{"formula": "Cd2SSe", "sg": "Pmmn", "xc": "DFT-LDA", "computed gap between filled and empty levels [eV]": 0.000}
{"formula": "L12 FeNi₃", "sg": "Pm-3m, cubic", "xc": "GGA-PBEsol", "remark": "doubtful: the cell and its end members may not have kept one structure", "energy of mixing from Ni and Fe in the Fm-3m structure [meV/atom]": -96.07}
{"formula": "Ge2 Pt1 Ru1 Zr2", "sg": "Pmc2₁, orthorhombic", "xc": "r2SCAN meta-GGA", "formation energy [eV per atom]": -0.94}
{"formula": "(110)-oriented Br2 Cs2 I4 Nb1 surface", "sg": "C2/m, monoclinic", "case": "20.4 Å thick film", "xc": "r2SCAN meta-GGA", "work function [eV]": 3.79}
{"formula": "Ga1 Ge1 La1 Zn2", "sg": "P4/nmm, tetragonal", "case": "neutral Ge(Ga), 40-atom supercell", "xc": "BLYP", "density of states within about 0.4 eV of the Fermi level [states/eV per atom]": 0.282}
{"formula": "ordered Nb₀.₆Ta₀.₄N", "sg": "Cm, monoclinic", "xc": "MACE-MPA-0 (machine-learned potential)", "elastic Debye temperature [K]": 600.9}
{"formula": "As1 S1 Sc2", "sg": "R-3m, rhombohedral", "case": "La(Sc), sublattice concentration 1/14", "xc": "r2SCAN+SOC", "density of states within about 0.4 eV of the Fermi level [states/eV per atom]": 0.393}
{"formula": "Cu3Al2GaTe6", "sg": "P31m", "xc": "r2SCAN meta-GGA", "formation energy [eV per atom]": -0.32}
{"formula": "(100)-oriented Hf1 Mo1 N6 Ti4 surface", "sg": "C2/m, monoclinic", "case": "13.6 Å thick film", "xc": "HSE06 hybrid DFT", "work function [eV]": 3.44}
{"formula": "Ba1 Ge2 Sn2", "sg": "I4/mmm, tetragonal", "case": "neutral V(Ba), supercell size: 25 atoms, reference: pure elements", "xc": "r2SCAN+SOC", "remark": "doubtful: it includes the strain energy of another functional's geometry", "formation energy [eV]": 2.85}
{"formula": "Ir4Ni", "sg": "R-3m", "xc": "PET-OMat-S (machine-learned potential)", "shear modulus (Hill average) [GPa]": 179.4, "Young's modulus (Hill average) [GPa]": 449.2, "elastic constant C11 [GPa]": 580.2, "elastic constant C12 [GPa]": 180.9, "elastic constant C13 [GPa]": 160.0, "elastic constant C33 [GPa]": 559.1}
{"formula": "Ag1 Au1 Sr1", "sg": "P-6m2, hexagonal", "xc": "MACE-MPA-0 (machine-learned potential)", "formation energy [eV per atom]": -0.54}